DFT results

interstitial O near the interface of amorphous SiO2 on amorphous InGaZnO4, 1.1 Å into the amorphous InGaZnO4 from interface 2, bonded to 3 In at charge +2, bonded to 1 Ga + 2 Zn at charge -2 | hybrid DFT (HSE06) (remark: one site in one model; the glass itself may hold the carrier; the defect moves or rebonds away from this site; not converged with the cell's size; this method missed its lab check; includes rebonding) | vertical charge transition level above the VBM of amorphous InGaZnO4 (charge +2 → +1): 2.46 eV | relaxation energy after the vertical transition from charge +2 to +1: 1.78 eV | offset ΔQ of the potential energy minima in the configuration coordinate diagram, +2/+1: 7.6 amu^½ Å
missing O atom near the interface of amorphous Al2O3 with amorphous InGaZnO4, 4.2 Å into the amorphous Al2O3 from interface 2, at a site bonded to 3 Al | hybrid DFT (HSE06) (remark: one site in one model; one charge is only metastable; not converged with the cell's size; a lower structure may be missing; this method missed its lab check; includes rebonding) | vertical charge transition level above the VBM of amorphous InGaZnO4 (charge +1 → +2): 1.97 eV | relaxation energy after the vertical transition from charge +1 to +2: 3.51 eV | offset ΔQ of the potential energy minima in the configuration coordinate diagram, +2/+1: 21.6 amu^½ Å